formula	system	functional	remark	q_Bader(reacting H) at the TS [e]	q_Bader(reacting Ge) at the TS [e]
β-Si3N4(0001) with 6.0 NH2 and 6.0 NH per nm²	reaction N-H* + Ge(NMe2)4 → N-Ge(NMe2)3* + HNMe2 (first ligand exchange), 1.50 nm² cell	r²SCAN+rVV10	charges from the smooth valence density	0.53	2.07